Ba1 Mg2 Sb2 (P-3m1)
functional: GGA-PBEsol
calculated minimum direct band gap: 1.360 eV

ScAlO3 (I4/mcm)
functional: r2SCAN+rVV10
calculated minimum direct band gap: 3.189 eV